A surface Pd atom (bonded to 9 Pd, and to Cl of the adsorbate; level with the adsorbate-free surface's top heavy atom; one of 2 alike) beside reacted HCl (split into Cl (on Pd) and H (on Pd)) on clean Pd(111) surface (θ = 0.95 nm⁻²) was studied in RPBE ΔSCF on r²SCAN+rVV10 geometries (remark: other products may be lower), where its core-level Pd 3d5/2 binding energy (from the Fermi level, calibrated to one measured line) equals 335.01 eV and its core-level Pd 3d5/2 binding-energy shift (relative to the substrate's own line) equals -0.07 eV.